According to PET-OMAD-S (machine-learned potential), BaPd2Sb (R-3m) has a G_H of 26.70 GPa, an E_VRH of 69.96 GPa, a C11 of 136.2 GPa, a C12 of 58.12 GPa, a C13 of 26.18 GPa and a C33 of 85.49 GPa.

According to MACE-MPA-0 (machine-learned potential), Al₄Ga (No. 87) has a G_H of 21.82 GPa, an E_VRH of 59.79 GPa, a C11 of 104.4 GPa, a C12 of 63.30 GPa, a C13 of 63.32 GPa and a C33 of 100.1 GPa.